DFT results

Within r²SCAN molecular dynamics, one impact of a neutral 50 eV Ar atom on Si(100)-(2×1) with Br-saturated dimers (1 Br on each dimer Si) (incident at 30° from the normal, on a line that passes 1.73 Å from Br 2.1 Å above the top and 1.54 Å from Si 1.2 Å below the top, slab at 0 K, depths below the host's highest atom, negative above it) (remark: one trajectory, not a mean) is found to have a kinetic energy of the projectile (at 27.5 fs) of 36.56 eV, a kinetic energy of the projectile (at 32.3 fs) of 40.32 eV, a kinetic energy of the projectile (at 53.1 fs) of 9.96 eV, a kinetic energy of the projectile (at 222 fs) of 0.81 eV, a kinetic energy of the projectile (at 384 fs) of 0.71 eV and a kinetic energy of the projectile (at 555 fs) of 0.20 eV.
Within r²SCAN+rVV10, polar orthorhombic (Pca21) ZrO2 with Al on 12.5% of the cation sites and compensating vacancies on 3.12% of the O sites, with the dopants filling adjacent cation planes in turn, normal to the polar phase's c axis (stress-free, Zr28Al4O62 cell) (remark: not checked against measurements; the polar phase is strongly distorted) is found to have a lattice constant a of 5.251 Å, a lattice constant b of 5.036 Å and a lattice constant c of 5.047 Å.
Within DD-PBE0 on HSE06 geometries, a F–vacancy defect pair (F$_{\mathrm{O}}$–V$_{\mathrm{Ga}}$) in beta-gallium oxide in C2/m (charge -1, spin 1/2, on the Ga site with 4 O at a mean 1.84 Å and the O site with 3 Ga at a mean 1.91 Å, about Cs symmetry, nucleus: F with 2 Ga at 1.95 to 1.96 Å, part of the defect, 7.44 Å from the atom with the most spin) is found to have an isotropic ¹⁹F hyperfine coupling a of 0.29 MHz, an axial ¹⁹F hyperfine coupling b (A∥ = a + 2b) of -0.22 MHz and a net spin on the atom (in its Voronoi cell) of 0.000 electrons.
Within r²SCAN with semicore states, a Zn atom (bonded to 4 O at 1.86 to 2.15 Å) in non-crystalline Ga-Zn oxide of metal composition Ga:Zn = 1:2 (defect-free quenched configuration #5) (remark: such values missed their lab check; a learned potential made the glass) is found to have a quadrupole coupling C_Q of ⁶⁷Zn of -37.4 MHz.
Within r²SCAN molecular dynamics, the recoil ejection of Hf from the surface of monoclinic HfO$_2$($\bar{1}$11), initially bare, with O replaced by S at 0.8 per nm² (outward normal kick, Hf site with 5 Hf-O and 1 Hf-S bonds to the surface, 1.13 Å down from the uppermost atom, 1.31 nm² surface cell at 0 K) (remark: not checked against measurements; it passes close to another atom) is found to have a threshold recoil energy (at which the Hf leaves as HfOS) of 17.3 eV.
Within PBEsol on HSE06 geometries, an N dangling bond (backed by two Si) (charge -1; 4.4 Å into the amorphous Si3N4 from the interface; nearest its centre are N at 0.0 Å, Si at 1.6 Å and Si at 1.6 Å) in a stack of SiO$_2$ on the Si$_3$N$_4$ substrate (remark: atoms' shifts narrowly missed their lab check; one small model of the interface) is found to have an initial-state N 1s binding-energy shift caused by the defect (one atom 2.9 Å from the defect's centre, the higher in value of 2 sorts there) of -0.56 eV, an initial-state Si 2p binding-energy shift caused by the defect (one atom 2.9 Å from the defect's centre) of -0.62 eV, an initial-state N 1s binding-energy shift caused by the defect (one atom 3.0 Å from the defect's centre) of -0.62 eV, an initial-state N 1s binding-energy shift caused by the defect (one atom 3.2 Å from the defect's centre) of -0.68 eV, an initial-state Si 2p binding-energy shift caused by the defect (one atom 3.2 Å from the defect's centre) of -0.51 eV and an initial-state N 1s binding-energy shift caused by the defect (one atom 3.3 Å from the defect's centre) of -0.55 eV.
the oxidation by H$_2$O$_2$(aq) combined with F⁻ of the germanium-silicon bond in the GeH$_2$(OH)-SiH$_3$ cluster used to model SiGe (3 additional explicit water molecules, 1 M preassociated etchant, stepwise oxidation) was studied in r²SCAN-D4/SMD//B3LYP-D4 (remark: this method missed its lab check; the change with temperature is unreliable; ωB97M-V's barriers for Ge and SiGe are far above those from measured etch rates), where its log10 of the Eyring rate per bond in s⁻¹ (80 °C, 1 mol/L of preassociated etchant) equals 2.8.
[Ga(C$_{10}$H$_{12}$N$_2$O$_8$)(OH)]²⁻(aq) (distorted octahedral, singlet, ligand bound by 2 amine N and 3 carboxyl O; ligand, in any protonation state: ethylenediaminetetraacetate) was studied in B3LYP-D4/C-PCM with no outer waters, where its O-H bond length of the most positive H equals 0.967 Å, its zero-point energy equals 660.7 kJ/mol and its coordination number of Ga equals 6.
The reaction C2H4(g) → C2H4* (addition to dangling bonds; one C atom bonds to each site) at the two atoms of one dimer (bare C and bare C) on otherwise H-passivated diamond(001)-2×1 (1.01 nm² surface cell) was studied in transition-state theory on RPBE//r²SCAN+rVV10 (remark: r2SCAN+rVV10 missed its lab check on barriers), where its log10 of the rate of crossing the barrier in s⁻¹ (from the gas at 1 Torr, per free site, 700 °C) equals -9.9, its log10 of the rate of crossing the barrier in s⁻¹ (from the gas at 1 Torr, per free site, 900 °C) equals -7.8 and its log10 of the rate of crossing the barrier in s⁻¹ (from the gas at 1 Torr, per free site, 1100 °C) equals -6.3.
atomic hydrogen adsorbed on the Mo(110) surface with 1.7 preadsorbed acetylacetonate ligands per nm² (1.75 nm² cell, acac: acetylacetonate) was studied in r²SCAN+rVV10//rev-vdW-DF2 (remark: the same calculation in rev-vdW-DF2 missed its lab check on clean surfaces; the search may have missed a lower arrangement of the layer), where its formation energy (against H2(g)) equals -0.91 eV.
the aqueous SiH$_2$(OH)-H + H2O reaction (Si-H cleavage) (+3 explicit H2O, pure H2O, associative) was studied in ωB97M-V/C-PCM//B3LYP-D4 (remark: this method missed its lab check), where its Gibbs energy barrier at 25 °C (largest rise from the reactants or any minimum reached first) equals 110.3 kJ/mol and its log10 of the Eyring rate per bond in s⁻¹ (25 °C, in pure water) equals -6.5.
Os on the Ga site in α-gallium nitride (charge +3, spin 1, about C3v symmetry, nucleus: Ga with 4 N at 1.91 to 2.07 Å, 3.27 Å from the atom with the most spin, mean of 6 alike) was studied in DD-PBE0 on HSE06 geometries, where its quadrupole coupling eQVzz/h of ⁶⁹Ga equals 42.5 MHz and its net spin on the atom (in its Voronoi cell) equals 0.013 electrons.